zinc-blende gallium monoarsenide [F-43m], Ga-Si pair (Ga_As–Si_As), charge 0, spin 1/2, about C1 symmetry, nucleus: As with 4 Ga at 2.45 to 2.47 Å, 4.04 Å from the atom with the most spin
functional: PBEsol on HSE06 geometries
remark: sensitive to the k-mesh
eQV_zz/h at the ⁷⁵As nucleus: 12.2 MHz
integrated spin magnetization in the atom's Voronoi volume: 0.053 electrons